Calculated properties

Mn-Fe-Al compound Mn<sub>2</sub>FeAl (space group Imm2) by r²SCAN => avg. Bader vol. (Mn) 13.6 Å3, avg. Bader vol. (Fe) 14.8 Å3, avg. Bader vol. (Al) 9.7 Å3
lanthanum rhodium germanide La<sub>3</sub>Rh<sub>4</sub>Ge<sub>4</sub> (space group I-43m) by r²SCAN => avg. Bader vol. (La) 23.0 Å3, avg. Bader vol. (Rh) 19.8 Å3, avg. Bader vol. (Ge) 19.6 Å3
strontium zinc arsenide SrZn<sub>2</sub>As<sub>2</sub> (space group Pnma) by r²SCAN => avg. Bader vol. (Sr) 19.8 Å3, avg. Bader vol. (Zn) 15.3 Å3, avg. Bader vol. (As) 29.7 Å3
Ti-Cr-Ga compound Ti<sub>2</sub>CrGa (space group P4/mmm) by r²SCAN => avg. Bader vol. (Ti) 11.2 Å3, avg. Bader vol. (Cr) 16.9 Å3, avg. Bader vol. (Ga) 19.9 Å3
bismuth nickel oxide Bi<sub>2</sub>NiO<sub>6</sub> (space group P4<sub>2</sub>/mnm) by r2SCAN+U => avg. Bader vol. (Bi) 12.8 Å3, avg. Bader vol. (Ni) 8.8 Å3, avg. Bader vol. (O) 13.2 Å3
cesium hafnium iodide Cs<sub>2</sub>HfI<sub>6</sub> (space group Fm-3m) by r2SCAN+rVV10 => avg. Bader vol. (Cs) 40.0 Å3, avg. Bader vol. (Hf) 13.9 Å3, avg. Bader vol. (I) 49.0 Å3
La2Pd15Ag2 (space group R-3m) by r²SCAN => avg. Bader vol. (La) 20.8 Å3, avg. Bader vol. (Pd) 17.0 Å3, avg. Bader vol. (Ag) 16.6 Å3
rubidium mercury tin bromide Rb<sub>2</sub>Hg<sub>2</sub>SnBr<sub>8</sub> (space group C2/m) by r2SCAN+rVV10 => avg. Bader vol. (Rb) 28.4 Å3, avg. Bader vol. (Hg) 25.5 Å3, avg. Bader vol. (Sn) 23.7 Å3, avg. Bader vol. (Br) 37.9 Å3
Zr2Ir3Ge (space group R-3m) by r²SCAN => avg. Bader vol. (Zr) 13.5 Å3, avg. Bader vol. (Ir) 19.8 Å3, avg. Bader vol. (Ge) 13.1 Å3
lanthanum palladium selenide La<sub>2</sub>PdSe<sub>3</sub> (space group Pnma) by r2SCAN+rVV10 => avg. Bader vol. (La) 21.8 Å3, avg. Bader vol. (Pd) 20.1 Å3, avg. Bader vol. (Se) 28.3 Å3
Cs-Ca-Mg-Bi compound Cs<sub>2</sub>CaMgBi<sub>2</sub> (space group P-4m2) by r2SCAN+rVV10 => avg. Bader vol. (Cs) 43.5 Å3, avg. Bader vol. (Ca) 16.2 Å3, avg. Bader vol. (Mg) 10.7 Å3, avg. Bader vol. (Bi) 65.0 Å3
cubic perovskite AgNbO<sub>3</sub> by r²SCAN => avg. Bader vol. (Ag) 17.3 Å3, avg. Bader vol. (Nb) 8.7 Å3, avg. Bader vol. (O) 12.1 Å3